Mg2SSe in P3m1, at 1 GPa; PET-OMAD-S (machine-learned potential); V/N 23.8 Å^3/atom